Computed values

DFT-PBE gives TiVFe2 in P4/mmm (uniaxial strain ε = +3.6% along [001]) an average DOS within approximately ±0.2 eV of the Fermi level of 0.868 states/eV per atom, a mean Fermi speed of 2.594 10⁵ m/s, a degree of spin polarisation around EF of 54.28 % and a max. atomic spin moment ms of 0.568 μB.

DFT-PBE gives MgAgSb in F-43m ((001) in-plane biaxial strain of +2.4%, no out-of-plane cell relaxation) an average DOS within approximately ±0.2 eV of the Fermi level of 0.177 states/eV per atom and a mean Fermi speed of 7.087 10⁵ m/s.

AM05 gives La2PtGeO6 in R-3 an average DOS within approximately ±0.2 eV of the Fermi level of 0.443 states/eV per atom.

DFT (r2SCAN) gives Cr4MnFeB4 in P4/m an average DOS within approximately ±0.2 eV of the Fermi level of 0.561 states/eV per atom, a degree of spin polarisation around EF of 13.93 % and a max. atomic spin moment ms of 2.069 μB.

DFT-PBE gives Ba2AsNbO6 in P4/mmm an average DOS within approximately ±0.2 eV of the Fermi level of 0.063 states/eV per atom.

DFT-PBE predicts that Mo2GeC in P-4m2 has an average DOS within approximately ±0.2 eV of the Fermi level of 0.632 states/eV per atom and a mean Fermi speed of 3.741 10⁵ m/s.

DFT-PBE predicts that niccolite (NiAs) has an average DOS within approximately ±0.2 eV of the Fermi level of 0.599 states/eV per atom, a mean Fermi speed of 5.294 10⁵ m/s, an orientationally averaged unscreened plasma frequency of 6.382 eV, a basal-plane Drude plasma energy ħω_p of 6.347 eV, a c-axis unscreened plasma energy of 6.451 eV and a direction-averaged ρλ of 8.164 10⁻¹⁶ Ω m².

DFT-PBEsol gives ThFe2 in Fd-3m (spins alternating (001) planes) an average DOS within approximately ±0.2 eV of the Fermi level of 1.685 states/eV per atom, a max. atomic spin moment ms of 0.933 μB and an energy relative to the ferromagnetically initialized state of 87.23 meV per Fe atom.